Calculated properties

| compound | space group | method | result |
|---|---|---|---|
| orthorhombic TiSnS3 | Pnma | r2SCAN+rVV10 | formation energy -1.12 eV per atom |
| triclinic LiI·2H2O | P-1 | r2SCAN+rVV10 shifted to the HSE06 gap | n(589 nm) at 39° from the b axis 1.74; refractive index n at 22° from [100] (λ = 589 nm) 1.77; 589 nm refractive index for polarization 37° off the c-axis 1.79 |
| rhombohedral LiCd2IO6 | R-3 | r2SCAN | I–O nearest-neighbor distance 1.88 Å; Li–O nearest-neighbor distance 2.14 Å; Cd–O nearest-neighbor distance 2.20 Å |
| cubic Lu4Ru7Ge6 | Im-3m | r2SCAN | Lu 5d PDOS at EF (states/eV/Lu atom) 0.21; Lu 4f PDOS at EF (states/eV/Lu atom) 0.016; Ru 4d PDOS at EF (states/eV/Ru atom) 1.18; Ge 4s PDOS at EF (states/eV/Ge atom) 0.019; Ge 4p PDOS at EF (states/eV/Ge atom) 0.25 |